With DFT (r2SCAN), we obtain for Hf2TaC2N (P-3m1) a ρλ figure of merit for basal-plane transport of 10.97 10⁻¹⁶ Ω m², a ρ × λ parallel to the c axis of 23.15 10⁻¹⁶ Ω m², a νH of 0.212, an isotropic aggregate VP of 6.370 km s⁻¹, a transverse sound velocity vt of the polycrystalline aggregate of 3.851 km s⁻¹ and a Debye characteristic temperature from elastic data of 557.9 K.

With DFT (PBEsol), we obtain for Al2NbRu3 (P4/mmm) a ρλ figure of merit for basal-plane transport of 13.81 10⁻¹⁶ Ω m², a ρ × λ parallel to the c axis of 12.09 10⁻¹⁶ Ω m², a νH of 0.285, an isotropic aggregate VP of 6.566 km s⁻¹, a transverse sound velocity vt of the polycrystalline aggregate of 3.598 km s⁻¹ and a Debye characteristic temperature from elastic data of 495.2 K.